[PBE] hexagonal AgYO2 [P6_3/mmc], Hg on the Ag site, +1.2% biaxial strain in the (0001) plane (indexed on the ordered cell), 1 in 8: substitution energy = 1.09 eV
[PET-OMat-S (machine-learned potential)] trigonal Sn2S3Te [P3m1], Sb on the Te site, 1 of 4 replaced (remark: doubtful: it includes the strain energy of another functional's geometry): substitution energy = -0.07 eV
[r2SCAN+rVV10] monoclinic GaAlIn2As3Sb [Pm], Hg on the Al site, 1 of 4 replaced (remark: doubtful: it includes the strain energy of another functional's geometry): substitution energy = 1.42 eV
[PBE] trigonal In2BAs3 [P3m1], Ge on the B site, +3% biaxial strain in the (0001) plane (indexed on the ordered cell), 1 in 4 (remark: doubtful: the cells may differ in a second way, such as a distortion that only some of them made, so their differences needn't come from the stated change): substitution energy = -2.34 eV
[PET-OMAD-S (machine-learned potential)] trigonal ZnCdS2 [P3m1], Br on the S site (next to 1 Cd and 3 Zn), 1 of 18 replaced: substitution energy = 0.53 eV
[MACE-MPA-0 (machine-learned potential)] In3Al2AsSb4 [Cm], Pb substituting for In (site 2 of 3), 1 in 9: substitution energy = 0.72 eV
[PET-OMat-S (machine-learned potential)] B20 CoSi [P213], Zn substituting for Si, 1 in 16: substitution energy = 1.02 eV
[MACE-MPA-0 (machine-learned potential)] HfVS4 [P-3m1], Nb substituting for V, 1 in 4 (remark: doubtful: it includes the strain energy of another functional's geometry): substitution energy = -0.73 eV
[PBEsol] tetragonal NiPtSi2 [P4mm], Ag on the Pt site, 1 of 8 replaced: substitution energy = 2.33 eV
[MACE-MPA-0 (machine-learned potential)] AgTlSe [Pnma], Cl substituting for Se, 1 in 8 (remark: doubtful: it relaxed to a cell whose proportions differ from the given one's by over 8%): substitution energy = -0.52 eV
[MACE-MPA-0 (machine-learned potential)] CdZnSSe [P3m1], Al substituting for Cd (next to 1 S and 3 Se), 1 in 8: substitution energy = -0.62 eV
[PBE] SnSi3Ge4 [Amm2], Ga substituting for Sn, under -2% of biaxial strain in the (001) plane, 1 in 4: substitution energy = -0.34 eV
[SevenNet-l3i5 (machine-learned potential)] trigonal AlGaAsSb [P3m1], Si on the Ga site, 1 of 9 replaced: substitution energy = 0.90 eV
[AM05] trigonal SnGe2SSe2 [P3m1], Bi on the S site, 1 of 4 replaced (remark: doubtful: it includes the strain energy of another functional's geometry): substitution energy = 1.62 eV
[PBEsol] tetragonal ReWO6 [P4/mmm], vanadium on the Re site, 1 of 4 replaced (remark: doubtful): substitution energy = -1.15 eV
[PET-OMAD-S (machine-learned potential)] hexagonal Ge3Si [P-6m2], In on the Ge site (site 1 of 3), 1 of 24 replaced: substitution energy = 0.87 eV
[r2SCAN] monoclinic NbTaO5 [P2/m], N on the O site (site 2 of 6), 1 of 20 replaced (remark: doubtful: it includes the strain energy of another functional's geometry): substitution energy = 4.88 eV
[LDA] trigonal Ga3PAs2 [P3m1], Ge on the P site, +0.5% (0001) biaxial strain ({111} of the parent cubic lattice), 1 out of 4 replaced (remark: doubtful: it includes the strain energy of another functional's geometry): substitution energy = 1.23 eV
[LDA] antiperovskite TlY3C, Ga on the Tl site, 1 of 8 replaced (remark: doubtful: it includes the strain energy of another functional's geometry): substitution energy = 0.37 eV
[LDA] A15 IrNb3, Zr on the Nb site, 1 of 24 replaced (remark: doubtful: it includes the strain energy of another functional's geometry): substitution energy = -0.07 eV
[MACE-MPA-0 (machine-learned potential)] CuPt-ordered GaInSb2 [R3m], As on the Sb site (next to 3 Ga and 1 In), 1 of 14 replaced: substitution energy = -0.04 eV
[PBE] orthorhombic ZnLiSb [Pmmn], Cd on the Li site, 1-in-8 doping, with +0.5% equibiaxial strain parallel to (100): substitution energy = 1.52 eV
[LDA] trigonal Sn3TiS4Se4 [P3m1], Sb on the Sn site (next to 6 Se), 1 of 9 replaced (remark: doubtful: it includes the strain energy of another functional's geometry): substitution energy = 0.69 eV
[rev-vdW-DF2] monoclinic Al8Se7S [Pm], Sb on the Se site (site 5 of 7), 1 of 14 replaced: substitution energy = 2.66 eV